Simulation summary

Formula	Space group	System	Functional	Remark	Result
m-hafnium dioxide	-	S substitutional on O paired with a Ca substitutional on Hf, charge +1, spin 1/2, on the O site with 3 Hf at a mean 2.08 Å, about C1 symmetry, nucleus: S with 1 O at 1.64 Å, 2 Hf at 2.50 to 2.60 Å and 1 Ca at 2.68 Å, part of the defect and with the most spin	PBEsol on HSE06 geometries	this charge is never the stable one; the isotropic part lacks core polarization	isotropic ³³S hyperfine coupling a 159 MHz; axial ³³S hyperfine coupling b (A∥ = a + 2b) 46.2 MHz
antiparallel bilayer of CdI2-type PbCl2 with its upper layer shifted 1/6 of the cell's long diagonal from AbC CbA stacking	-	sites lettered from the bottom, anions in capitals, AbC AcB is at 1/3	r²SCAN+rVV10	not checked against measurements	energy relative to AbC AcB stacking 69.37 meV per unit cell; interlayer spacing between the facing atomic planes 3.343 Å; electrostatic potential step (vacuum above minus below) -11.2 mV
the gas-phase oxidative addition PtCl2(CO)2 + SiHCl3 → PtH(SiCl3)Cl2(CO)2	-	-	transition-state theory with Eckart tunneling on PW6B95-D3(BJ)//ωB97X-D3(BJ)	the same calculation in ωB97M-V missed its lab check on rates; may be far slower at low pressure	log10 of the rate constant in cm³ molecule⁻¹ s⁻¹ (100 °C, high-pressure limit) -30.5; log10 of the rate constant in cm³ molecule⁻¹ s⁻¹ (200 °C, high-pressure limit) -27.2; log10 of the rate constant in cm³ molecule⁻¹ s⁻¹ (300 °C, high-pressure limit) -25.0; log10 of the rate constant in cm³ molecule⁻¹ s⁻¹ (400 °C, high-pressure limit) -23.5
Ti-doped monoclinic HfO₂ (P21/c) with 12.5% of cation sites substituted	-	epitaxially strained to the (111) plane of the polar phase at -2% biaxial strain, in its own lowest-energy orientation, single Hf₂₈Ti₄O₆₄ SQS	r²SCAN+rVV10	the monoclinic phase is strongly distorted	mean in-plane stress (positive if tensile) -4.1 GPa
SiH2I2 adsorbed on Si-terminated tetragonal WSi2(112) precovered with 4.8 CH3 per nm²	-	1.24 nm² cell	rev-vdW-DF2	-	net Bader charge on the adsorbate 0.03 e; work function change on adsorption -0.13 eV; highest harmonic wavenumber of the adsorbate 2199 cm-1
elementary step SiF₃CH₃* → CH₃* + SiF₃* on CoSi₂(110) with mixed Co/Si termination	-	-	harmonic transition-state theory on RPBE//rev-vdW-DF2	DFT didn't follow the whole path	log10 of the backward rate constant in s⁻¹ (300 °C, per site at unit coverages) 0.2; log10 of the reaction probability per collision from the gas (300 °C) -17.9
alpha-quartz silicon dioxide	-	Zr substitutional on Si paired with a B substitutional on Si, charge 0, spin 1/2, about C1 symmetry, nucleus: Si with 4 O at 1.60 to 1.62 Å, 3.32 Å from the atom with the most spin	HSE06	-	net spin on the atom (in its Voronoi cell) 0.000 electrons
hydrogen-terminated Ge(110) surface	-	reaction Si2H6(g) + H* → Si2H5* + H2(g) (exchange with a surface group; the molecule's Si atom gives one of its own H atoms to the leaving group, and takes the surface's) at a surface Ge atom, surface cell area 1.36 nm²	transition-state theory on rev-vdW-DF2//r²SCAN+rVV10	not checked against measurements	log10 of the rate of crossing the barrier in s⁻¹ (from the gas at 1 Torr, per free site, 300 °C) -12.0; log10 of the rate of crossing the barrier in s⁻¹ (from the gas at 1 Torr, per free site, 400 °C) -9.6; log10 of the rate of crossing the barrier in s⁻¹ (from the gas at 1 Torr, per free site, 500 °C) -7.8; log10 of the rate constant of crossing the barrier in s⁻¹ (from the adsorbed state, 300 °C) -3.8; log10 of the rate constant of crossing the barrier in s⁻¹ (from the adsorbed state, 400 °C) -1.3; log10 of the rate constant of crossing the barrier in s⁻¹ (from the adsorbed state, 500 °C) 0.6
polar orthorhombic (Pca21) Hf0.5Zr0.5O2 with Sc on 12.5% of the cation sites and compensating vacancies on 3.12% of the O sites	-	(001) film at +2% biaxial strain, one quasi-random Hf14Zr14Sc4O62 cell, uniform polarization reversal through the tetragonal structure	r²SCAN+rVV10	the tetragonal structure is distorted	volume per cation site (at the transition state) 34.44 Å³; calculated band gap (at the transition state) 4.29 eV
clean (2 × 1) Si(001) surface	-	band of the Si-H stretch of SiH bonded to Ge and two Si (one mode per cell) at the reacting site after the step SiH3Cl(g) → SiH2Cl* + H* (at the two atoms of one dimer (bare Si and bare Ge)), 2.4 nm² supercell	r²SCAN+rVV10	not checked against measurements; the product may have lower forms	infrared intensity (per cell, field normal to the surface) 9.3 km/mol
decomposition of C₂H₂* to CHC* + H* on the Al/Rh termination of RhAl(110) in the presence of preadsorbed aluminum (15.8 atoms/nm²)	-	1.01 nm² surface supercell	RPBE//rev-vdW-DF2	not checked against measurements; the surface itself rearranges; an adsorbed state may be short-lived	reaction energy (each species adsorbed separately) 0.68 eV
reaction Ir(Me-amd)(CO)2* → Ir(Me-amd)(CO)* + CO* on Ir(111) precovered with 7.4 O per nm²	-	1.61 nm² cell, Me-amd: N,N'-dimethylacetamidinate	harmonic transition-state theory on r²SCAN+rVV10//rev-vdW-DF2	the same calculation in rev-vdW-DF2 missed its lab check on clean surfaces' barriers; the barrier may be too high, as the path starts above the reactants' lowest state; may be too fast, as any rise to the separated fragments isn't counted	log10 of the forward rate constant in s⁻¹ (200 °C) 7.0; log10 of the forward rate constant in s⁻¹ (300 °C) 8.0; log10 of the forward rate constant in s⁻¹ (400 °C) 8.7; log10 of the reaction probability per collision from the gas (300 °C, if the layer doesn't block it) 0.0
layered hexagonal GaN alloyed with Zn and W (12.5% and 4.17% of the cation sublattice, respectively), flat layers imposed	-	fully relaxed Ga₄₀Zn₆W₂N₄₈ supercell, one special quasi-random structure	r²SCAN+rVV10	-	mean Bader charge of Ga 1.70 e; mean Bader charge of Zn 1.14 e; mean Bader charge of W 2.51 e; mean Bader charge of N -1.66 e
4H-SiC (P63mc) doped with cadmium to 1.3×10²¹ cm⁻³ (2.78% of the carbon sites)	-	neutral impurity under periodic boundary conditions, hexagonal-layer site surrounded by 4 Si, site-symmetry group 3m, cell held at the undoped r2SCAN lattice, without spin-orbit coupling	TASK on r²SCAN geometries	not checked against measurements; another form is close in energy, and other methods may prefer it	band velocity relative to the undoped band's (corrected for the array's band folding, valence band, at the level that one hole per dopant would reach) 0.91; spectral weight kept by the unfolded band (valence band, at the level that one hole per dopant would reach) 77 %; share of the band on Cd (valence band, at the level that one hole per dopant would reach) 0.3 %; share of the band on the replaced atom before doping (valence band, at the level that one hole per dopant would reach) 2.1 %
zircon-type ZrSiO₄	-	P substitutional on Si paired with an Al substitutional on Si, charge +1, spin 1/2, about Cs symmetry, nucleus: Zr with 8 O at 2.12 to 2.34 Å, 2.34 Å from the atom with the most spin	PBEsol on HSE06 geometries	the isotropic part lacks core polarization	axial ⁹¹Zr hyperfine coupling b (A∥ = a + 2b) 0.33 MHz
CuAu-I ordered As₂GaIn	-	Pt substitutional on Ga, alloy with ordered site occupancies, energetically preferred defect structure taken separately for each charge	DD-r²SCAN	the spin is unsure; not checked against measurements	relaxation volume (charge +1, Fermi level at the valence band top) -1.5 Å³; relaxation volume (charge +1, Fermi level at the conduction band bottom) 14.4 Å³; slope of the formation energy with tensile biaxial strain in the (001) plane (charge +1, Fermi level at the valence band top) -92 meV/%; slope of the formation energy with tensile strain under uniaxial stress along [100] of the tetragonal cell (charge +1, Fermi level at the valence band top, minimum over orientations) -109 meV/%; slope of the formation energy with tensile strain under uniaxial stress along [100] of the tetragonal cell (charge +1, Fermi level at the valence band top, maximum over orientations) 18 meV/%
SiH₃ adsorbed on Br-precovered (7.4 nm⁻²) Si-terminated Mo₃Si(110)	-	1.35 nm² surface supercell	rev-vdW-DF2	the layer rearranges into a higher form than its reference, and a lower one may exist; an adsorbed state may be short-lived	net Bader charge on the adsorbate 0.03 e; work function change on adsorption -0.04 eV; highest harmonic wavenumber of the adsorbate 2209 cm-1
a-Ga-Zn-O (cation ratio Ga:Zn = 2:1)	-	O atom (neighbours Ga at 1.87 Å (which has 4 O), Ga at 1.93 Å (3 O), Zn at 2.09 Å (5 O), Zn at 2.16 Å (4 O); 2.83 Å from the defect) at an O vacancy (charge +1; the missing O was bonded to 2 Ga and 1 Zn; nearest metals Ga at 1.9 Å, Zn at 2.2 Å, Ga at 2.7 Å, Ga at 3.1 Å and Ga at 3.3 Å)	HSE06 on r²SCAN geometries	a learned potential made the glass; this form is never the stable one in HSE06	net s spin on the atom (in its PAW sphere) 0.008 electrons; net p spin on the atom (in its PAW sphere) 0.047 electrons
amorphous SiO₂ with an orthorhombic Hf₀.₅Zr₀.₅O₂(100) overlayer	-	O atom (bonded to 1 Si at 1.60 Å and 1 Hf at 2.05 Å with an angle of 99°; 4.5 Å from the defect's centre; 0.9 Å into the amorphous SiO2 from the interface) at an O vacancy (charge -2; 0.4 Å into the orthorhombic Hf0.5Zr0.5O2 from the interface) in a stack	HSE06 ΔSCF	atoms' shifts narrowly missed their lab check; one small model of the interface; the alloy is an ordered stand-in	core-level O 1s binding-energy shift (relative to the same atom without the defect) -0.61 eV
amorphous-phase In₂O₃	-	O atom (bonded to 3 In; 3.61 Å from the defect) at two interstitial H from a split H2 (charge 0; as one H on metal and a hydroxyl; the metals nearest to either H are In at 1.9 Å, In at 2.1 Å, In at 2.6 Å, In at 2.6 Å and In at 3.1 Å)	r2SCAN	such values missed their lab check; a learned potential made the glass; includes a lasting rearrangement of the glass	quadrupole coupling C_Q of ¹⁷O 2.55 MHz; field-gradient asymmetry η 0.35
reaction 5 Al(CH3CH(CH2)CH3)3(g) + Ti(N(CH3)2)2Cl2(g) → Al3Ti(s) + 2 AlCl(g) + 15 CH3C(CH2)CH3(g) + 2 CH3NCH2(g) + 17/2 H2(g)	-	-	CCSD(T) with measured sublimation enthalpies and rev-vdW-DF2's formation energy of the solid	-	reaction enthalpy at 298 K 14.36 eV
beta-Si3N4	P63/m	Al on Si's site next to C on Si's site, net spin 1 μB at charge 0 and 0 μB at charge -1, in a metastable form at charge 0	r2SCAN	from an extrapolated curve; such values missed their lab check	relaxation energy (charge 0, from the geometry of charge -1) 0.61 eV; Huang Rhys factor (charge 0, from the geometry of charge -1) 9.3
2H-phase MoS₂ (P63/mmc) with 6.25% substitution of Sb for S (dopant density 2.3×10²¹ cm⁻³)	-	bulk layered host at its undoped r2SCAN+rVV10 lattice constants, regularly spaced neutral dopants, without spin-orbit effects	TASK on r²SCAN+rVV10 geometries	not checked against measurements; its carriers are neither clearly free nor bound	share of the conduction band edge on Sb 2.7 %; spin splitting of the conduction band edge (minority minus majority) 0.033 eV
adsorbed Al(CH₃)₂ClI on the Al/Cu-terminated (001) facet of the η2 phase of CuAl (lattice parameters a > c > b)	-	-	rev-vdW-DF2	this method missed its lab check	formation energy (against Al(s), CH4(g), HCl(g), HI(g) and H2(g)) -3.01 eV